Relaxed structures from a DFT study of CH3NH adsorbed on Pt(111)

They can include metastable forms and reference structures, such as a clean host or a free molecule. Learned potentials proposed many of the starting structures, and made any amorphous part.

A slab (CH4NPt76), relaxed in rev-vdW-DF2 with the first 38 atoms held:
82
Lattice="12.1874 0 0 -6.0937 10.5546 0 0 0 22.5" pbc="T T F"
Pt 0 0 6
Pt 4.811 0.555 6
Pt 9.622 1.111 6
Pt 2.245 1.667 6
Pt 7.056 2.222 6
Pt -0.321 2.777 6
Pt 4.49 3.333 6
Pt 9.301 3.889 6
Pt 1.924 4.444 6
Pt 6.735 5 6
Pt -0.641 5.555 6
Pt 4.169 6.111 6
Pt -3.207 6.666 6
Pt 1.604 7.222 6
Pt 6.414 7.777 6
Pt -0.962 8.333 6
Pt 3.849 8.888 6
Pt -3.528 9.444 6
Pt 1.283 9.999 6
Pt 3.207 0.37 8.283
Pt 8.018 0.926 8.283
Pt 0.641 1.481 8.283
Pt 5.452 2.037 8.283
Pt 10.263 2.592 8.283
Pt 2.886 3.148 8.283
Pt 7.697 3.703 8.283
Pt 0.321 4.259 8.283
Pt 5.132 4.814 8.283
Pt -2.245 5.37 8.283
Pt 2.566 5.925 8.283
Pt 7.377 6.481 8.283
Pt 0 7.036 8.283
Pt 4.811 7.592 8.283
Pt -2.566 8.147 8.283
Pt 2.245 8.703 8.283
Pt -5.132 9.258 8.283
Pt -0.321 9.814 8.283
Pt 4.49 10.369 8.283
Pt 6.423 0.743 10.535
Pt 3.869 1.863 10.525
Pt 8.694 2.402 10.542
Pt 1.281 2.986 10.526
Pt 6.115 3.516 10.536
Pt -1.275 4.076 10.536
Pt 3.528 4.639 10.54
Pt 8.353 5.188 10.541
Pt 0.957 5.763 10.538
Pt 5.773 6.281 10.508
Pt -1.604 6.868 10.543
Pt 3.208 7.421 10.54
Pt 0.626 8.539 10.542
Pt 2.896 10.193 10.545
Pt 1.61 0.194 10.553
Pt 11.269 1.263 10.627
Pt -4.162 7.975 10.551
Pt 5.461 9.084 10.551
Pt -1.971 9.639 10.626
Pt 4.874 0.621 12.844
Pt 2.303 1.799 12.769
Pt 7.098 2.256 12.833
Pt -0.304 2.866 12.849
Pt 4.531 3.384 12.83
Pt 9.325 3.921 12.843
Pt 1.937 4.518 12.835
Pt 6.762 5.011 12.831
Pt -0.634 5.609 12.839
Pt 4.171 6.143 12.832
Pt -3.193 6.695 12.834
Pt 1.609 7.269 12.834
Pt 6.394 7.715 12.754
Pt 3.863 8.919 12.835
Pt 1.313 10.037 12.842
Pt 9.644 1.148 12.862
Pt -0.94 8.373 12.856
Pt 0.032 0.093 12.962
Pt -3.474 9.53 12.961
N -4.825 9.955 14.488
H -5.204 9.078 14.865
H 2.061 1.228 15.213
C 1.65 0.284 15.602
H 0.762 0.504 16.215
H -3.679 10.341 16.219

A slab (CH4NPt76), relaxed in rev-vdW-DF2 with the first 38 atoms held:
82
Lattice="12.1874 0 0 -6.0937 10.5546 0 0 0 22.5" pbc="T T F"
Pt 0 0 6
Pt 4.811 0.555 6
Pt 9.622 1.111 6
Pt 2.245 1.667 6
Pt 7.056 2.222 6
Pt -0.321 2.777 6
Pt 4.49 3.333 6
Pt 9.301 3.889 6
Pt 1.924 4.444 6
Pt 6.735 5 6
Pt -0.641 5.555 6
Pt 4.169 6.111 6
Pt -3.207 6.666 6
Pt 1.604 7.222 6
Pt 6.414 7.777 6
Pt -0.962 8.333 6
Pt 3.849 8.888 6
Pt -3.528 9.444 6
Pt 1.283 9.999 6
Pt 3.207 0.37 8.283
Pt 8.018 0.926 8.283
Pt 0.641 1.481 8.283
Pt 5.452 2.037 8.283
Pt 10.263 2.592 8.283
Pt 2.886 3.148 8.283
Pt 7.697 3.703 8.283
Pt 0.321 4.259 8.283
Pt 5.132 4.814 8.283
Pt -2.245 5.37 8.283
Pt 2.566 5.925 8.283
Pt 7.377 6.481 8.283
Pt 0 7.036 8.283
Pt 4.811 7.592 8.283
Pt -2.566 8.147 8.283
Pt 2.245 8.703 8.283
Pt -5.132 9.258 8.283
Pt -0.321 9.814 8.283
Pt 4.49 10.369 8.283
Pt 6.435 0.752 10.525
Pt 11.26 1.291 10.542
Pt 3.847 1.875 10.526
Pt 8.681 2.405 10.536
Pt 1.291 2.965 10.536
Pt 6.094 3.528 10.54
Pt -1.269 4.078 10.541
Pt 3.523 4.652 10.538
Pt 8.339 5.17 10.508
Pt 0.962 5.757 10.543
Pt 5.774 6.311 10.54
Pt 3.192 7.428 10.542
Pt 5.461 9.082 10.545
Pt 2.895 10.187 10.535
Pt 1.647 0.152 10.627
Pt -1.596 6.864 10.551
Pt -4.161 7.973 10.552
Pt 0.595 8.528 10.627
Pt -1.918 9.638 10.553
Pt 4.869 0.688 12.769
Pt 9.664 1.146 12.833
Pt 2.262 1.755 12.849
Pt 7.097 2.273 12.83
Pt -0.296 2.811 12.843
Pt 4.503 3.408 12.835
Pt 9.328 3.901 12.831
Pt 1.932 4.498 12.839
Pt 6.737 5.033 12.831
Pt -0.627 5.584 12.834
Pt 4.175 6.159 12.834
Pt -3.227 6.604 12.754
Pt 6.429 7.809 12.835
Pt 3.88 8.927 12.842
Pt 1.347 10.066 12.844
Pt 0.023 0.038 12.862
Pt 1.626 7.263 12.856
Pt -0.908 8.419 12.962
Pt -3.496 9.537 12.963
N -2.259 8.843 14.489
H -2.638 7.967 14.867
H 4.627 0.117 15.214
C -1.877 9.727 15.603
H -1.113 9.23 16.22
H -2.765 9.949 16.216
